r2SCAN predicts that mercury osmium fluoride (HgOs2F11) (#12) has a formation energy of -1.83 eV/atom.

r²SCAN+rVV10 gives barium bismuth selenide (Ba8Bi5Se) (#82) an elastic constant (C16) of -2.2 GPa.